Computed values

Al4GaZn3 [R-3m] | r2SCAN | bulk modulus 87 GPa
Zn2Ge3O8 [P4332] | r2SCAN | bulk modulus 163 GPa
Cs3Ga2Sb3 [P-62m] | r2SCAN+rVV10 | bulk modulus 19 GPa
MnAlSi [P4/nmm] | r2SCAN+rVV10 | bulk modulus 189 GPa